Simulation summary

Compound; System; Theory; Remark; Result
gas-phase reaction ZrCl3(O2CH) → ZrHCl3 + CO2; -; PBE0-D3(BJ); not checked against measurements; "enthalpy of reaction at 298 K 176.6 kJ/mol; ΔS_rxn at 298 K and 1 bar 142 J/(mol K)"
the gas-phase reaction C6H5NH2 + Si(OH)3(Si(OH)3) → SiH(OH)3 + Si(OH)3(NHC6H5); "second reactant: a molecular model of an oxygen vacancy, which is an Si-Si bond; surface modeled: silica"; PBE0-D3(BJ)//ωB97X-D3(BJ); not checked against measurements; ΔH_rxn at 298 K -83.5 kJ/mol
gas-phase reaction AlF3 → AlF2 + F; -; RPBE//PBE0-D3(BJ); not checked against measurements; enthalpy of reaction at 298 K 606.4 kJ/mol
the gas-phase ligand exchange Ta(CH3)3Cl2 + BH3 → TaH(CH3)3Cl + BH2Cl; -; CCSD(T)//ωB97X-D3(BJ); not checked against measurements; ΔH_rxn at 298 K 86.5 kJ/mol
vapor-phase conversion of RhCl(CO)2 into RhH2Cl(CO)2 via H2 oxidative addition; -; r2SCAN-D4//ωB97X-D3(BJ); "the same calculation in ωB97M-V missed its lab check on transition metals' reaction enthalpies; a species has a lower, rearranged form"; ΔH_rxn at 298 K -27.9 kJ/mol
gas-phase reaction BH3 → BH + H2; -; r2SCAN+rVV10//PBE0-D3(BJ); not checked against measurements; enthalpy of reaction at 298 K 368.2 kJ/mol
gas-phase reaction TaF4(NEtMe) → TaHF4 + MeN=CHMe; -; ωB97M(2)//PBE0-D3(BJ); not checked against measurements; enthalpy of reaction at 298 K 202.6 kJ/mol
gas-phase reaction Ta(NtBu)(NEtMe)3 + H2O → Ta(NtBu)(NEtMe)2(OH) + HNEtMe; -; ωB97M-V//PBE0-D3(BJ); not checked against measurements; "enthalpy of reaction at 298 K -49.6 kJ/mol; ΔG_rxn at 298 K and 1 bar -62 kJ/mol; ΔG_rxn at 500 K and 1 bar -73 kJ/mol; ΔG_rxn at 700 K and 1 bar -84 kJ/mol"
gas-phase reaction Zn(iPr-amd)(C2H5) → ZnH(iPr-amd) + C2H4; iPr-amd: N,N'-diisopropylacetamidinate; RPBE//PBE0-D3(BJ); not checked against measurements; enthalpy of reaction at 298 K 78.3 kJ/mol
gas-phase abstraction Ru(cymene)(chd) + OH → Ru(cyclo[C(C(CH3)2)CHCHC(CH3)CHCH])(chd) + H2O; chd: 1,3-cyclohexadiene, cymene: p-cymene; PW6B95-D3(BJ)//ωB97X-D3(BJ); the same calculation in ωB97M-V missed its lab check on transition metals' reaction enthalpies; ΔH_rxn at 298 K -131.4 kJ/mol
the gas-phase reaction Al(CH3O)(CH3)2 → AlH(CH3)2 + HCHO; -; rev-vdW-DF2//PBE0-D3(BJ); the same calculation in ωB97M-V missed its lab check; enthalpy of reaction at 298 K 216.7 kJ/mol
gas-phase reaction MoO2Br → MoOBr + O; -; rev-vdW-DF2//PBE0-D3(BJ); not checked against measurements; enthalpy of reaction at 298 K 685.1 kJ/mol
the gas-phase abstraction NbI5 + SiH3 → NbI4 + SiH3I; -; PW6B95-D3(BJ)//ωB97X-D3(BJ); the same calculation in ωB97M-V missed its lab check on transition metals' reaction enthalpies; ΔH_rxn at 298 K -174.8 kJ/mol
the gas-phase reaction Al(CH3)F2 → AlF2 + CH3; -; ωB97M(2)//PBE0-D3(BJ); not checked against measurements; enthalpy of reaction at 298 K 355.4 kJ/mol
gas-phase reaction Al(acac)Cl2 → Al(CH3C(O)CHC(CH2)O)Cl2 + H; acac: acetylacetonate; r2SCAN+rVV10//PBE0-D3(BJ); not checked against measurements; enthalpy of reaction at 298 K 369.7 kJ/mol
gas-phase ligand exchange SiH3N(CH3)2 + AlI3 → SiH3I + Al(N(CH3)2)I2; -; PBE0-D3(BJ)//ωB97X-D3(BJ); not checked against measurements; ΔH_rxn at 298 K 13.0 kJ/mol